DFT (PBEsol) gives L12 ScAl₃ (space group Pm-3m) a PBEsol (∂P/∂T)_V at 300 K of 3.47 MPa/K.